Computed values

Nb2TiCN2 (I4mm, No. 107); PW91; near-Fermi-level density of states (DOS, window half-width ≈ 0.4 eV) 0.406 states/eV per atom
AlZrB4 (Pmmm, No. 47); DFT (LDA); near-Fermi-level density of states (DOS, window half-width ≈ 0.4 eV) 0.168 states/eV per atom
Pd2BaPSb (P4mm, No. 99); DFT (PBE) (remark: doubtful); near-Fermi-level density of states (DOS, window half-width ≈ 0.4 eV) 0.414 states/eV per atom
Mo3TiC2N2 (P-3m1, No. 164), sulfur on the carbon site (S_{C}), 1 in 8; DFT (PBEsol); near-Fermi-level density of states (DOS, window half-width ≈ 0.4 eV) 0.353 states/eV per atom
Cu6NiPt (P4/mmm, No. 123); DFT (LDA) (remark: doubtful); near-Fermi-level density of states (DOS, window half-width ≈ 0.4 eV) 0.508 states/eV per atom
AlRu2Ta (P4/mmm, No. 123); DFT (PBEsol); near-Fermi-level density of states (DOS, window half-width ≈ 0.4 eV) 0.261 states/eV per atom
MoTiTa2S8 (Pmm2, No. 25), neutral tantalum-site vacancy (V_{Ta}) (site 2 of 2), 24-atom cell; rev-vdW-DF2; near-Fermi-level density of states (DOS, window half-width ≈ 0.4 eV) 0.584 states/eV per atom
Pt2GeSi (Pmn21); DFT (LDA); near-Fermi-level density of states (DOS, window half-width ≈ 0.4 eV) 0.263 states/eV per atom
SnSi2Ge3 (P3m1), neutral Si-on-Sn antisite, 24-atom cell; optB88-vdW; near-Fermi-level density of states (DOS, window half-width ≈ 0.4 eV) 0.075 states/eV per atom
PtPdGe (P1, No. 1); DFT (PBE); near-Fermi-level density of states (DOS, window half-width ≈ 0.4 eV) 0.236 states/eV per atom
GeSn3 (P2/m, No. 10), gallium on the tin site (Ga_{Sn}) (next to 1 Ge and 3 Sn), 16.7% Ga; DFT (PBEsol); near-Fermi-level density of states (DOS, window half-width ≈ 0.4 eV) 0.262 states/eV per atom
Ba6LiNaN2 (P-6m2, No. 187), neutral nitrogen-site vacancy (V_{N}), 30-atom cell; DFT (PBEsol); near-Fermi-level density of states (DOS, window half-width ≈ 0.4 eV) 0.935 states/eV per atom
Hf2S2SeTe (P3m1, No. 156), neutral tellurium self-interstitial (Te_{i}), 24-atom cell; r2SCAN+D3(BJ); near-Fermi-level density of states (DOS, window half-width ≈ 0.4 eV) 0.143 states/eV per atom
WTaSe4 (P-6m2, No. 187), arsenic on the selenium site (As_{Se}) (next to 3 W), under +0.5% of biaxial strain in the (0001) plane, 2.78% As; DFT (PBEsol) (remark: doubtful: the cells may differ in a second way, such as a distortion that only some of them made, so their differences needn't come from the stated change); near-Fermi-level density of states (DOS, window half-width ≈ 0.4 eV) 0.399 states/eV per atom
Mo5W3N8 (P-6m2, No. 187); LAK; near-Fermi-level density of states (DOS, window half-width ≈ 0.4 eV) 0.352 states/eV per atom
NiLaMg2 (Cmcm, No. 63), palladium on the nickel site (Pd_{Ni}), 25% Pd; DFT (r2SCAN); near-Fermi-level density of states (DOS, window half-width ≈ 0.4 eV) 0.576 states/eV per atom